Calculated properties

ordered Mg0.2Cd0.8Te in I-4m2
functional: r2SCAN+rVV10 with HSE06 band edges
Fermi-level limit for hole doping measured upward from the top of the valence band: -0.05 eV
EC − EF at the n-type dopability limit: -0.14 eV

Ca3Al2O6 in I4/mmm, interstitial Al, in the growth that favours it most
functional: r2SCAN with HSE06 band edges
remark: further charges may be stable
formation energy at the VBM for charge state +3: -4.80 eV
formation energy at the VBM for charge state +2: -1.59 eV
formation energy at the VBM for charge state +1: 2.01 eV

double perovskite Ca2NiWO6, (001) surface plane, Ca2O2-terminated, with 2 O beneath, from the bulk band edges
functional: r2SCAN+U
CBM depth below vacuum: 1.4 eV

CdMo6S8 in R-3, (11-20) surface plane, S-terminated, with S beneath
functional: DFT-r2SCAN
specific surface energy: 0.5 J m-2